cubic CaLaPb6 [Fm-3m] by DFT (r2SCAN) => cell volume per atom 30.1 Å³ per atom
Hf2CdN [Cmcm] by PET-OMat-S (machine-learned potential) => G_VRH 78.21 GPa, VRH Young's modulus 194.9 GPa, Poisson's ratio (Voigt–Reuss–Hill average) 0.246, polycrystalline longitudinal elastic wave velocity v_l 4.371 km s⁻¹, shear sound speed (polycrystalline) 2.537 km s⁻¹, Debye temperature from elastic constants 329.1 K
La2InCuSi2 [P-6m2] by DFT (r2SCAN) => cell volume per atom 23.7 Å³ per atom
rhombohedral GeP [R-3m] by PBEsol+D3(BJ) => DOS within ~0.2 eV of E_F 0.089 states/eV per atom, ΔE relative to P-3m1 46.43 meV/atom
hexagonal LaNiSb [P63/mmc] by DFT (PBEsol) => min. optical phonon freq. at Γ (imag. as negative) -43.24 cm⁻¹
tetragonal Sc4Zr2Al2ON [I4/mmm] by DFT (PBEsol) => theoretical density 4.454 g/cm³, mean nearest-neighbour (NN) spacing 2.343 Å, lattice parameter a 6.103 Å, c 8.933 Å, mean bond length between the Al site and its 12 nearest neighbours 3.088 Å
Sc2ZnSnO6 [R3], -1% uniaxial strain along [0001] by DFT (PBEsol) (remark: without LO-TO splitting) => highest Γ-point phonon frequency 634 cm⁻¹
orthorhombic CuSn2 [Pnnm], on the lattice of AuSn2 by DFT (r2SCAN) => min. optical phonon freq. at Γ (imag. as negative) 36.81 cm⁻¹
hexagonal InBiO2 [P63/mmc] by SCAN => E_f -1.37 eV/atom
InGa4Al3Sb8 [R3m] by PET-OMat-S (machine-learned potential) (remark: without LO-TO splitting) => highest Γ-point phonon frequency 314 cm⁻¹
rhombohedral VZn3Ga3 [R-3m] by DFT (PBEsol) => elastic tensor component C33 187.6 GPa, elastic tensor component C44 50.58 GPa, Poisson's ratio (Voigt–Reuss–Hill average) 0.250, polycrystalline longitudinal elastic wave velocity v_l 5.191 km s⁻¹, shear sound speed (polycrystalline) 2.997 km s⁻¹, Debye temperature from elastic constants 398.6 K
rhombohedral V3Mo3Ge2 [R32] by MACE-MPA-0 (machine-learned potential) => cell volume per atom 14.4 Å³ per atom
tetragonal Ga2AlP3 [I-4m2], +2% biaxial strain in the (001) plane by PET-OMat-S (machine-learned potential) => E_strained − E_unstrained 6.425 meV/atom, mean in-plane stress σ_∥ (positive = tensile) 2.406 GPa
monoclinic Mg4ZnCdS6 [C2/m], at 15 GPa by DFT (LDA) => cell volume per atom 15.1 Å³ per atom
orthorhombic Sc4CuAgGa6 [Fmm2] by AM05 (remark: doubtful: it includes the strain energy of another functional's geometry) => alloy formation enthalpy from the Pmm2 parent compounds Sc2CuGa3 and Sc2AgGa3 3.468 meV/atom
tetragonal Sr2LaCu [P4mm] by DFT (LDA) => E_f 0.05 eV/atom